Simulation summary

r²SCAN gives an O atom (bonded to 1 In, 1 Ga and 1 Zn; 3.39 Å from the defect) at interstitial H (charge -1; as a hydroxyl; nearest metals In at 2.6 Å, Zn at 2.6 Å, Ga at 2.7 Å, In at 2.7 Å and In at 2.7 Å) in amorphous InGaZnO4 (remark: such values missed their lab check; a learned potential made the glass; metals trap two of the electrons, and in HSE06 such forms are almost never as stable as charge +1) a ¹⁷O QCC (C_Q) of 5.01 MHz and an electric field gradient asymmetry parameter of 0.70.

LAK on r²SCAN geometries gives an O atom (bonded to 1 In and 3 Zn at 1.99 to 2.18 Å) in In-Ga-Zn oxide (amorphous, 1:1:4 metal atomic ratio) (defect-free quenched configuration #4) (remark: such values missed their lab check; a learned potential made the glass) a ¹⁷O QCC (C_Q) of -1.97 MHz.

r²SCAN with semicore states predicts that an O atom (bonded to 1 In and 3 Zn at 1.95 to 2.20 Å) in In-Ga-Zn oxide (amorphous, 2:1:2 metal atomic ratio) (defect-free quenched configuration #3) (remark: such values missed their lab check; a learned potential made the glass; the sign means little, as η is near 1) has a ¹⁷O QCC (C_Q) of 1.86 MHz.

HSE06 on r²SCAN geometries predicts that an O atom (bonded to 3 Ga at 1.85 to 2.14 Å) in amorphous indium gallium oxide with an atomic In:Ga ratio of 3:1 (defect-free quenched configuration #4) (remark: such values missed their lab check; a learned potential made the glass) has a ¹⁷O QCC (C_Q) of 4.14 MHz.

r²SCAN predicts that an O atom (of a hydroxyl; neighbours Zn at 2.02 Å (which has 4 O), In at 2.29 Å (6 O), Zn at 2.32 Å (5 O); H at 0.970 Å; 0.97 Å from the defect) at interstitial H (charge +1; as a hydroxyl; nearest metals Zn at 2.3 Å, Zn at 2.6 Å, Zn at 2.7 Å, In at 2.8 Å and In at 2.8 Å) in In-Ga-Zn oxide (amorphous, 4:2:3 metal atomic ratio) (remark: such values missed their lab check; a learned potential made the glass) has a ¹⁷O QCC (C_Q) of -6.29 MHz and an electric field gradient asymmetry parameter of 0.74.

HSE06 on r²SCAN geometries predicts that an O atom (bonded to 1 In, 1 Ga and 1 Zn; 2.84 Å from the defect) at an O vacancy holding one H (charge -1; as H on metal; the missing O was bonded to 2 In, 1 Ga and 1 Zn; nearest metals In at 1.5 Å, In at 1.8 Å, In at 2.6 Å, In at 2.8 Å and Ga at 3.4 Å) in In-Ga-Zn oxide (amorphous, 2:3:1 metal atomic ratio) (remark: such values missed their lab check; a learned potential made the glass; metals trap two of the electrons, and in HSE06 such forms are almost never as stable as charge +1) has a ¹⁷O QCC (C_Q) of 5.40 MHz.

HSE06 on r²SCAN geometries gives an O atom (bonded to 1 In and 3 Zn; 3.11 Å from the defect) at interstitial H (charge +1; as a hydroxyl; nearest metals Ga at 2.5 Å, Zn at 2.6 Å, In at 2.7 Å, Zn at 2.8 Å and In at 3.0 Å) in In-Ga-Zn oxide (amorphous, 2:1:1 metal atomic ratio) (remark: such values missed their lab check; a learned potential made the glass; includes a lasting rearrangement of the glass) a ¹⁷O QCC (C_Q) of -2.10 MHz.

r²SCAN predicts that an O atom (bonded to 1 In and 3 Zn; 3.28 Å from the defect) at an O vacancy holding two H (charge 0; as two H on metals; the missing O was bonded to 1 In and 3 Zn; nearest metals Zn at 2.1 Å, Zn at 2.1 Å, Zn at 2.3 Å, In at 2.3 Å and Zn at 3.2 Å) in amorphous indium zinc oxide with an atomic In:Zn ratio of 1:3 (remark: such values missed their lab check; a learned potential made the glass; the sign means little, as η is near 1) has a ¹⁷O QCC (C_Q) of -1.29 MHz and an electric field gradient asymmetry parameter of 0.90.